Calculated properties

| formula | space group | method | a [Å] | lattice constant c [Å] | D_calc [g/cc] | mean NN distance [Å] | minimum first-shell distance around Bi [Å] | d_max from Bi to its first coordination shell [Å] |
|---|---|---|---|---|---|---|---|---|
| SrSnBi2 | I4/mmm, #139 | DFT (PBEsol) | 4.832 | 20.70 | 8.579 | 3.419 | 3.417 | 3.620 |